{"formula": "clean molybdenum (110) surface", "case": "reaction C6H13S* → C6H13* + S* at a full inhibitor layer of hexanethiol (bound by HexSH → C6H13S* + ½ H2; 5.9 per nm²), 1.54 nm² cell", "xc": "transition-state theory on r2SCAN+rVV10", "remark": "this method missed its lab check on layers' densities and losses; with estimated vibrations", "Arrhenius activation energy of the forward reaction (250 °C) [eV]": 0.77, "log10 of the prefactor of the forward reaction in s⁻¹ (250 °C)": 13.5, "log10 of the rate constant of the forward reaction in s⁻¹ (250 °C)": 6.1, "log10 of the forward rate per site in s⁻¹, ignoring the reverse reaction (250 °C)": 6.1}
{"formula": "clean TiSi2(001) with the C54 structure", "case": "reaction C4H12NSi* → CH3* + C3H9NSi* at a full inhibitor layer of bis(dimethylamino)dimethylsilane (bound by SiMe2(NMe2)2 → SiC4H12N* + C2H6N*; 1.3 per nm²), 1.57 nm² cell", "xc": "transition-state theory on r2SCAN+rVV10", "remark": "this method missed its lab check on layers' densities and losses; the slab has a lower form; with estimated vibrations", "Arrhenius activation energy of the forward reaction (250 °C) [eV]": 0.98, "log10 of the prefactor of the forward reaction in s⁻¹ (250 °C)": 12.9, "log10 of the rate constant of the forward reaction in s⁻¹ (250 °C)": 3.4, "log10 of the forward rate per site in s⁻¹, ignoring the reverse reaction (250 °C)": 3.4}
{"formula": "clean (100)-oriented TiN surface", "case": "reaction C2F3O2* → CF3* + CO2 at a full inhibitor layer of CF3COOH (bound by CF3COOH → C2O2F3* + ½ H2; 5.6 per nm²), 1.78 nm² cell", "xc": "transition-state theory on optB88-vdW//r2SCAN+rVV10", "remark": "r2SCAN+rVV10 missed its lab check on layers' densities and losses; a higher saddle may lie on the way; with estimated vibrations", "Arrhenius activation energy of the forward reaction (250 °C) [eV]": 2.75, "log10 of the rate constant of the forward reaction in s⁻¹ (250 °C)": -13.3, "log10 of the reverse rate constant in s⁻¹ (250 °C)": 3.7}
{"formula": "amorphous HfO2 with 6.7 OH per nm²", "case": "reaction C7H18NO3Si* + H* → C7H19NO3Si at a full inhibitor layer of (3-aminopropyl)triethoxysilane (bound by APTES + H* → SiC7H18NO2* + C2H6O; 1.7 per nm²), 1.19 nm² cell", "xc": "transition-state theory on optB88-vdW//r2SCAN+rVV10", "remark": "r2SCAN+rVV10 missed its lab check on layers' densities and losses; one patch of a glass that a learned potential made; the reference surface relaxed to a lower form", "Arrhenius activation energy of the forward reaction (250 °C) [eV]": 1.15, "log10 of the rate constant of the forward reaction in s⁻¹ (250 °C)": 2.1, "log10 of the reverse rate constant in s⁻¹ (250 °C)": 12.3, "Arrhenius activation energy of desorption of the gaseous product (250 °C) [eV]": 2.90, "log10 of the rate constant of desorption of the gaseous product in s⁻¹ (250 °C)": -5.6}
{"formula": "amorphous SiO2 surface bearing 4.1 OH groups per nm²", "case": "reaction C7H5O2* + H* → PhCOOH at a full inhibitor layer of benzoic acid (bound by PhCOOH + OH* → C7H5O2* + H2O; 3.4 per nm²), 1.45 nm² cell", "xc": "transition-state theory on ωB97M-V//r2SCAN+rVV10", "remark": "r2SCAN+rVV10 missed its lab check on layers' densities and losses; an unconfirmed saddle; one patch of a glass that a learned potential made; the slab has a lower form; with estimated vibrations", "Arrhenius activation energy of the forward reaction (250 °C) [eV]": 0.86, "log10 of the rate constant of the forward reaction in s⁻¹ (250 °C)": 5.1, "log10 of the reverse rate constant in s⁻¹ (250 °C)": 11.7}
{"formula": "disordered RuO2 layer on Ru(0001), with 3.8 OH per nm² (a model of ruthenium's native oxide)", "case": "reaction C4H9S* → C4H8 + S* + H* at a full inhibitor layer of butanethiol (bound by BuSH + OH* → C4H9S* + H2O; 3.8 per nm²), 1.57 nm² cell", "xc": "transition-state theory on rev-vdW-DF2//r2SCAN+rVV10", "remark": "r2SCAN+rVV10 missed its lab check on layers' densities and losses; its electronic state is in doubt; one patch of a glass that a learned potential made", "Arrhenius activation energy of the forward reaction (250 °C) [eV]": 1.53, "log10 of the rate constant of the forward reaction in s⁻¹ (250 °C)": -1.4, "log10 of the reverse rate constant in s⁻¹ (250 °C)": 5.4, "Arrhenius activation energy of desorption of the gaseous product (250 °C) [eV]": 0.54, "log10 of the rate constant of desorption of the gaseous product in s⁻¹ (250 °C)": 11.6}
{"formula": "clean iridium (111) surface", "case": "reaction C4H9S* → C4H8 + SH* at a full inhibitor layer of butanethiol (bound by BuSH → C4H9S* + ½ H2; 5.7 per nm²), 1.59 nm² cell", "xc": "transition-state theory on r2SCAN+rVV10", "remark": "this method missed its lab check on layers' densities and losses; a structure isn't fully relaxed; with estimated vibrations", "Arrhenius activation energy of the forward reaction (250 °C) [eV]": 1.51, "log10 of the prefactor of the forward reaction in s⁻¹ (250 °C)": 13.2, "log10 of the rate constant of the forward reaction in s⁻¹ (250 °C)": -1.4, "log10 of the reverse rate constant in s⁻¹ (250 °C)": 7.1}
{"formula": "clean copper (100) surface", "case": "reaction C4H9S* → C4H9* + S* at a full inhibitor layer of butanethiol (bound by BuSH → C4H9S* + ½ H2; 5.9 per nm²), 1.01 nm² cell", "xc": "transition-state theory on rev-vdW-DF2//r2SCAN+rVV10", "remark": "r2SCAN+rVV10 missed its lab check on layers' densities and losses; with estimated vibrations", "Arrhenius activation energy of the forward reaction (250 °C) [eV]": 0.85, "log10 of the rate constant of the forward reaction in s⁻¹ (250 °C)": 5.3, "log10 of the forward rate per site in s⁻¹, ignoring the reverse reaction (250 °C)": 5.3}